First-principles data

With r2SCAN+rVV10, we obtain for AgBa₂SbTe (P6₃/mmc, No. 194) a net magnetic moment of 0.00 μB per atom.
Calculations on CsCl-type LaZn (Pm-3m) with r2SCAN yield a net magnetic moment of 0.00 μB per atom.
With r2SCAN+rVV10, we obtain for Ga₃Hf₆Ge₇Te₂ (I4̄m2, No. 119) a net magnetic moment of 0.00 μB per atom.
Calculations on AlGaNi₈ (Amm2, No. 38) with r2SCAN yield a net magnetic moment of 0.30 μB per atom.
Calculations on HgCdZnS₃HCl (P1̄, No. 2) with HSE06+D3 yield a net magnetic moment of 0.00 μB per atom.
Calculations on Sr₅Ge₃H (I4/mcm, No. 140) with r2SCAN yield a net magnetic moment of 0.11 μB per atom.
Calculations on Ta₂Lu₅N₅ (I4/mmm, No. 139) with r2SCAN yield a net magnetic moment of 0.00 μB per atom.
Calculations on CrSr₁₆Te₁₅O₆₄ (P2, No. 3) with r2SCAN yield a net magnetic moment of 0.00 μB per atom.
Calculations on CsIn2GaTh3Te3 (C2/m) with r2SCAN+rVV10 yield a net magnetic moment of 0.00 μB per atom.
Calculations on Ti₂Sc₃Ge₃ (P6₃/mcm, No. 193) with PBEsol yield a net magnetic moment of 0.00 μB per atom.
With r2SCAN, we obtain for Fe₆Ta₆Ti (R3̄m, No. 166) a net magnetic moment of 0.00 μB per atom.
With r2SCAN+U+rVV10, we obtain for Fe₇Ba₆O₁₆Cl (I4̄2d, No. 122) a net magnetic moment of 0.17 μB per atom.
With r2SCAN, we obtain for Al₉NiNb₄Zr₂Mg₂Sc₂ (R3̄m, No. 166) a net magnetic moment of 0.00 μB per atom.
With PBEsol, we obtain for Hf₂Sb (I4/mmm, No. 139) a net magnetic moment of 0.00 μB per atom.
With r2SCAN+rVV10, we obtain for Sc3ZrP4 (Pm-3m) a net magnetic moment of 0.00 μB per atom.
Calculations on Zr₂NaB₅ (R3̄m, No. 166) with r2SCAN+rVV10 yield a net magnetic moment of 0.00 μB per atom.
Calculations on SnMgCaTe₃ (P3m1, No. 156) with r2SCAN+rVV10 yield a net magnetic moment of 0.00 μB per atom.
Calculations on ScZrTi2N4 (R-3m) with r2SCAN yield a net magnetic moment of 0.00 μB per atom.
Calculations on ZrHfBe₂Te₂ (Amm2, No. 38) with r2SCAN+rVV10 yield a net magnetic moment of 0.00 μB per atom.
With r2SCAN+U, we obtain for CrNi₁₆Si₇O₃₂ (P4̄3m, No. 215) (remark: the magnetic order is undecided) a net magnetic moment of 0.25 μB per atom.
With r2SCAN, we obtain for Pt₃RhBa₄Si₃Sb (R3, No. 146) a net magnetic moment of 0.00 μB per atom.
With r2SCAN+U, we obtain for CuReO₄ (copper(I) perrhenate) (P2₁/c, No. 14) a net magnetic moment of 0.00 μB per atom.
Calculations on W₃P (P4/nmm, No. 129) with r2SCAN yield a net magnetic moment of 0.00 μB per atom.
Calculations on PtPdS₄ (P2₁/c, No. 14) with r2SCAN+rVV10 yield a net magnetic moment of 0.00 μB per atom.